| Crystal | Case | Method | Remark | Minimum F(molecule)–Ti(surface) distance [Å] | Δz of the precursor's Mo from the undisturbed layer's top heavy atom, positive above it [Å] | Q_Bader(adsorbate) [e] |
|---|---|---|---|---|---|---|
| pristine (100) surface of TiN | MoF6 adsorbed on a full inhibitor layer of bis(dimethylamino)dimethylsilane (bound by SiMe2(NMe2)2 → SiC4H12N* + C2H6N*; 1.1 per nm²), A = 1.78 nm² per cell | r²SCAN+rVV10 | its electronic state is in doubt | 2.00 | -0.5 | -1.78 |